First-principles data

Compound & Symmetry & Case & Method & κ_ph [W/(m K)] & κ_L (isotopically pure) [W/(m K)] & Polycrystalline lattice thermal conductivity (100 nm grain size) [W/(m K)] & Thermal diffusivity due to phonons [mm²/s] & C_V [MJ/(m³ K)] & Heat-capacity-weighted relative anharmonic linewidth (% of phonon frequency) \\
\hline
SrNi(SeO₄)₂ & R3̄, rhombohedral & absolute temperature 300 K & r²SCAN+U & 1.6 & 1.6 & 1.5 & 0.67 & 2.42 & 3.9 \\
Cd2Sb2O7 & Fd-3m & at 300 K & r2SCAN meta-GGA & 6.0 & 6.0 & 3.8 & 2.3 & 2.57 & 1.8 \\